First-principles data

Mg2Pt (Fm-3m, #225)
functional: DFT (LDA)
remark: doubtful
near-Fermi-level density of states (DOS, window half-width ≈ 0.4 eV): 0.312 states/eV per atom